phonons alone in r2SCAN, at 300 K predicts that monoclinic Sc5O6 (space group C2/m) has an electronic mean free path ℓ at T = 300 K calculated with r²SCAN of 4.0 nm.

r2SCAN meta-GGA gives orthorhombic Sc2Sn3TeO12 (space group Cmmm) a shear modulus G of 96 GPa and an elastic modulus of 248 GPa.

a fit to the RPA's screening (on r2SCAN's bands) predicts that monoclinic TiNbO3N (space group P21) has a range-separation parameter of 1.45 Å⁻¹.

AMSET without the carriers' screening of phonons (r2SCAN's bands fitted to HSE06's, with spin-orbit coupling) predicts that triclinic In3AsSe6 (space group P-1) has a ratio of POP to total scattering rate for holes in the pristine crystal at T = 600 K of 94 %, a thermoelectric power factor (PF) anisotropy ratio, best/worst axis, with hole doping optimized for the best axis (AMSET, T = 600 K) of 11.3, a p-type PF_max (AMSET, best axis, 600 K) of 10.8 μW/(cm K²), an electrical conductivity σ computed with AMSET for 10¹⁹ cm⁻³ hole doping at 600 K of 12 S/cm and a hole drift mobility μ computed using AMSET at a carrier density of 10¹⁹ cm⁻³ and 600 K of 8 cm2/V·s.

DFT (PBEsol) predicts that the (0001) surface of Sc2SbBr2 (space group P-3m1) has a work function of 3.82 eV.

DFT (PBEsol) gives hexagonal Pa4TiMo (space group P6/mmm) a shear modulus G of 84 GPa and an elastic modulus of 209 GPa.

r2SCAN meta-GGA gives AcC2 (space group I4/mmm) a bulk modulus K of 89 GPa.

r2SCAN meta-GGA predicts that tetragonal OsPtAl2(001) surface (space group P4/mmm) has an E_surf of 2.50 J/m².